DFT results

Formula & Symmetry & Method & Computed band gap [eV] \\
\hline
LiMgHgAs & No. 216 & HSE & 0.22 \\